DFT results

| Compound | Case | Functional | Remark | Result |
|---|---|---|---|---|
| the reaction Ta(CH3)3Cl2* → Ta(CH3)3Cl* + Cl* on Al-terminated Al3Ta(110) precovered with 7.2 Cl per nm² | 1.4 nm² cell | r²SCAN+rVV10//rev-vdW-DF2 | the same calculation in rev-vdW-DF2 missed its lab check on clean surfaces' barriers; the layer has a lower arrangement that the search missed; the barrier may be far too high, as the path may not begin at the reactant's lowest pose; the surface itself rearranges; counts from the reactant's rearranged layer; may include a further rebuilding of the surface; only an estimate, as no saddle converged | transition-state energy referenced to the vapor-phase reactant 1.08 eV |
| elementary step W(CH3)6* → W(CH3)5* + CH3* on the Si-terminated tetragonal WSi2(112) slab bearing 14.5 additional Si adatoms per nm² | 1.24 nm² cell | optB88-vdW//rev-vdW-DF2 | the same calculation in rev-vdW-DF2 missed its lab check on clean surfaces' barriers; the search may have missed a lower arrangement of the layer | transition-state energy referenced to the vapor-phase reactant -0.08 eV |
| TaI5* → TaI4* + I* on the Si-terminated TaSi2(10-12) surface with 6.5 CH3/nm² preadsorbed | 1.53 nm² cell | RPBE//rev-vdW-DF2 | the surface itself rearranges; any barrier to entering the layer is left out | transition-state energy referenced to the vapor-phase reactant 0.59 eV |
| dissociation of adsorbed BH3 into adsorbed BH2 and H on F-precovered Ir(211) (14.6 F atoms per nm²) | 1.09 nm² cell | RPBE//rev-vdW-DF2 | the layer has a lower arrangement that the search missed; the barrier may be far too high, as the path may not begin at the reactant's lowest pose; the saddle has no imaginary mode on a rigid slab; the layer rearranges into a higher form than its reference, and a lower one may exist; any barrier to entering the layer is left out; the saddle is mainly another motion than the bond's breaking | transition-state energy referenced to the vapor-phase reactant -0.38 eV |
| SiCl4* → SiCl3* + Cl* on Ru/Si-terminated RuSi(110) (CsCl-type) with 6.2 Cl per nm² already adsorbed | 0.97 nm² cell | RPBE//rev-vdW-DF2 | the search may have missed a lower arrangement of the layer; DFT didn't follow the whole path | transition-state energy referenced to the vapor-phase reactant 3.10 eV |
| reaction chd* → cyclo[CH2CHCHCHCHCH]* + H* on Mo(110) precovered with 10.7 O per nm² | 1.12 nm² cell, chd: 1,3-cyclohexadiene | r²SCAN+rVV10//rev-vdW-DF2 | the same calculation in rev-vdW-DF2 missed its lab check on clean surfaces' barriers; the layer has a lower arrangement that the search missed; the layer rearranges into a higher form than its reference, and a lower one may exist; any barrier to entering the layer is left out | transition-state energy referenced to the vapor-phase reactant -2.08 eV |
| Si2H6* → SiH3SiH2* + H* on the Si-terminated NiSi2(111) surface with 5.2 CH2CHCH2/nm² preadsorbed | 1.15 nm² cell | rev-vdW-DF2 | this method missed its lab check on clean surfaces' barriers; the layer has a lower arrangement that the search missed; the surface itself rearranges; counts from the reactant's rearranged layer; the search may have missed a lower arrangement of the layer | transition-state energy referenced to the vapor-phase reactant 1.19 eV; coverage-induced shift of the transition-state energy from its clean-surface value, both relative to the gas phase 1.00 eV |
| reaction Rh(MeCp)(chd)* → Rh(cyclo[CH2CHCHCHCHCH])(MeCp)* + H* on Rh(211) precovered with 11.2 H per nm² | 1.78 nm² cell, chd: 1,3-cyclohexadiene | r²SCAN+rVV10//rev-vdW-DF2 | the same calculation in rev-vdW-DF2 missed its lab check on clean surfaces' barriers; the barrier may be too low, as DFT didn't follow the whole path; DFT didn't follow the whole path; the slab's lower magnetic state isn't used | transition-state energy referenced to the vapor-phase reactant -2.83 eV |
| the reaction HCHO* → HCO* + H* on Ru(0001) precovered with 2.5 acac per nm² | 1.59 nm² cell, acac: acetylacetonate | optB88-vdW//rev-vdW-DF2 | the same calculation in rev-vdW-DF2 missed its lab check on clean surfaces' barriers; any barrier to entering the layer is left out | transition-state energy referenced to the vapor-phase reactant -0.79 eV |
| surface reaction Al(CH3)3(ads) → Al(CH3)2(ads) + CH3(ads) on Al/Rh-terminated RhAl(110) with preadsorbed Rh at a coverage of 15.8 nm⁻² | 1.01 nm² cell | optB88-vdW//rev-vdW-DF2 | the same calculation in rev-vdW-DF2 missed its lab check on clean surfaces' barriers; only an estimate, as no saddle converged; further bonds break past the saddle | transition-state energy referenced to the vapor-phase reactant -2.42 eV |
| SiHCl3* → SiCl3* + H* on Si-terminated IrSi(011) (b < a < c) with 7.6 Cl nm⁻² preadsorbed | 1.57 nm² cell | RPBE//rev-vdW-DF2 | the layer rearranges into a higher form than its reference, and a lower one may exist | transition-state energy referenced to the vapor-phase reactant 2.97 eV; coverage-induced shift of the transition-state energy from its clean-surface value, both relative to the gas phase 2.57 eV |
| elementary step Al(CH3CH(CH2)CH3)3(ads) → Al(CH3CH(CH2)CH3)2(ads) + CH3CH(CH2)CH3(ads) on Cl-precovered Al3Sc(111) (mixed Al–Sc termination, 6.9 Cl nm⁻²) | 2.03 nm² cell | optB88-vdW//rev-vdW-DF2 | the same calculation in rev-vdW-DF2 missed its lab check on clean surfaces' barriers; the layer rearranges into a higher form than its reference, and a lower one may exist; any barrier to entering the layer is left out | transition-state energy referenced to the vapor-phase reactant -0.39 eV |
| the reaction SiH3Cl* → SiH3* + Cl* on Co/Si-terminated CoSi(100) precovered with 8.5 Cl per nm² | 1.17 nm² cell | optB88-vdW//rev-vdW-DF2 | the same calculation in rev-vdW-DF2 missed its lab check on clean surfaces' barriers; the saddle has no imaginary mode on a rigid slab; the layer rearranges into a higher form than its reference, and a lower one may exist | transition-state energy referenced to the vapor-phase reactant 3.31 eV |
| MoBr4* → MoBr3* + Br* on the Si-terminated Mo3Si(110) surface with 3.7 N(CH3)2/nm² preadsorbed | 1.35 nm² cell | rev-vdW-DF2 | this method missed its lab check on clean surfaces' barriers; the layer rearranges into a higher form than its reference, and a lower one may exist; the search may have missed a lower arrangement of the layer; any barrier to entering the layer is left out | transition-state energy referenced to the vapor-phase reactant -2.02 eV |
| Si3H8* → SiH3SiHSiH3* + H* on CoSi2(111), Si-terminated, 1.3 iPr-amd nm⁻² precoverage | 1.49 nm² cell, iPr-amd: N,N'-diisopropylacetamidinate | RPBE//rev-vdW-DF2 | - | transition-state energy referenced to the vapor-phase reactant 2.26 eV |
| the reaction SiH3N(CH3)2* → SiH2N(CH3)2* + H* on Ni/Si-terminated NiSi(111) precovered with 1.9 dmap per nm² | 1.54 nm² cell, dmap: 1-dimethylamino-2-propoxide | optB88-vdW//rev-vdW-DF2 | the same calculation in rev-vdW-DF2 missed its lab check on clean surfaces' barriers; the layer has a lower arrangement that the search missed; any barrier to entering the layer is left out | transition-state energy referenced to the vapor-phase reactant -0.90 eV |
| reaction AlI3* → AlI2* + I* on Al-terminated γ-TiAl(110) precovered with 8.8 Cl per nm² | 1.37 nm² cell | r²SCAN+rVV10//rev-vdW-DF2 | the same calculation in rev-vdW-DF2 missed its lab check on clean surfaces' barriers; the layer has a lower arrangement that the search missed; the surface itself rearranges; the layer rearranges into a higher form than its reference, and a lower one may exist; the search may have missed a lower arrangement of the layer; may include a further rebuilding of the surface; the layer is metastable; any barrier to entering the layer is left out; the slab's lower magnetic state isn't used | transition-state energy referenced to the vapor-phase reactant -0.87 eV |
| surface step CpAlH2(a) → CpAlH(a) + H(a) on a RuAl(110) slab terminated by both Al and Ru | - | r²SCAN+rVV10//rev-vdW-DF2 | the same calculation in rev-vdW-DF2 missed its lab check; the slab's lower magnetic state isn't used; the top lies below the separated reactants or products | transition-state energy referenced to the vapor-phase reactant -4.74 eV |
| breakdown of surface-bound SiBr3CH3 to adsorbed SiBr3 and CH3 fragments on (010)-oriented ScSi (Sc/Si surface termination, unit cell edges c < a < b) | - | RPBE//rev-vdW-DF2 | it probably has a faster way to split; only an estimate, as no saddle converged; a reactant or product has no intact minimum | transition-state energy referenced to the vapor-phase reactant -0.83 eV |
| splitting of surface-bound Ti(CH3)Cl3 into adsorbed Ti(CH2)Cl3 and one hydrogen adatom on the aluminum-terminated (110) face of Al3Ti precovered with 10.0 chlorine atoms per square nanometer | 1.4 nm² cell | rev-vdW-DF2 | this method missed its lab check on clean surfaces' barriers; the layer has a lower arrangement that the search missed; the surface itself rearranges; the layer rearranges into a higher form than its reference, and a lower one may exist; may include a further rebuilding of the surface; a lower path may have been missed | transition-state energy referenced to the vapor-phase reactant 1.83 eV |
| reaction Ni(iPr-amd)2* → Ni(iPr-amd)* + iPr-amd* on Al/Ni-terminated NiAl(110) precovered with 12.2 Al per nm² | 1.64 nm² cell, iPr-amd: N,N'-diisopropylacetamidinate | optB88-vdW//rev-vdW-DF2 | the same calculation in rev-vdW-DF2 missed its lab check on clean surfaces' barriers; the saddle has no imaginary mode on a rigid slab; the surface itself rearranges | transition-state energy referenced to the vapor-phase reactant -3.65 eV |
| SiH3Cl* → SiH2Cl* + H* on Si-terminated PtSi(011) (b < a < c) with 6.3 Cl nm⁻² preadsorbed | 1.58 nm² cell | RPBE//rev-vdW-DF2 | - | transition-state energy referenced to the vapor-phase reactant 1.60 eV |
| hydrogen loss from adsorbed SiH3CH3 (SiH3CH3* → SiH2CH3* + H*) on the Si-terminated C54-TiSi2(111) slab carrying 10.3 preadsorbed CH3/nm² | 1.36 nm² cell | r²SCAN+rVV10//rev-vdW-DF2 | the same calculation in rev-vdW-DF2 missed its lab check on clean surfaces' barriers; the layer has a lower arrangement that the search missed; the barrier may be too high, as the path starts above the reactants' lowest state; the surface itself rearranges; counts from the reactant's rearranged layer; may include a further rebuilding of the surface | transition-state energy referenced to the vapor-phase reactant 2.06 eV |